Computed values

the gas-phase protolysis GeH4 + CH3CH(CH3)OH → GeH3OCH(CH3)2 + H2 | transition-state theory with Eckart tunneling on PW6B95-D3(BJ)//ωB97X-D3(BJ) (remark: the same calculation in ωB97M-V missed its lab check on rates) | log10 rate constant (cm3 molecule-1 s-1, 100 °C, high-P limit): -37.8 | log10 rate constant (cm3 molecule-1 s-1, 200 °C, high-P limit): -32.8 | log10 rate constant (cm3 molecule-1 s-1, 300 °C, high-P limit): -29.4 | log10 rate constant (cm3 molecule-1 s-1, 400 °C, high-P limit): -27.0
gas-phase protolysis Ru(Me-amd)2(CO)2 + H2O2 → Ru(Me-amd)(OOH)(CO)2 + HMe-amd, HMe-amd: N,N'-dimethylacetamidine, Me-amd: N,N'-dimethylacetamidinate | transition-state theory with Eckart tunneling on PW6B95-D3(BJ)//ωB97X-D3(BJ) (remark: the same calculation in ωB97M-V missed its lab check on rates) | log10 rate constant (cm3 molecule-1 s-1, 100 °C, high-P limit): -19.9 | log10 rate constant (cm3 molecule-1 s-1, 200 °C, high-P limit): -18.8 | log10 rate constant (cm3 molecule-1 s-1, 300 °C, high-P limit): -18.1 | log10 rate constant (cm3 molecule-1 s-1, 400 °C, high-P limit): -17.6
gas-phase reaction WBr4F + HF → WBr3F2 + HBr | transition-state theory with Eckart tunneling on PBE0-D3(BJ)//ωB97X-D3(BJ) (remark: the same calculation in ωB97M-V missed its lab check on rates; strong spin-orbit coupling is left out) | log10 rate constant (cm3 molecule-1 s-1, 100 °C, high-P limit): -15.0 | log10 rate constant (cm3 molecule-1 s-1, 200 °C, high-P limit): -14.6 | log10 rate constant (cm3 molecule-1 s-1, 300 °C, high-P limit): -14.3 | log10 rate constant (cm3 molecule-1 s-1, 400 °C, high-P limit): -14.0
Ru(PF3)4 + HCl → RuHCl(PF3)4 (gas phase, oxidative addition) | transition-state theory with Eckart tunneling on ωB97M-V//ωB97X-D3(BJ) (remark: this method missed its lab check on rates; overstated, as the saddle lies below the reactants; may be far slower at low pressure) | log10 rate constant (cm3 molecule-1 s-1, 100 °C, high-P limit): -9.4 | log10 rate constant (cm3 molecule-1 s-1, 200 °C, high-P limit): -9.4 | log10 rate constant (cm3 molecule-1 s-1, 300 °C, high-P limit): -9.7 | log10 rate constant (cm3 molecule-1 s-1, 400 °C, high-P limit): -10.1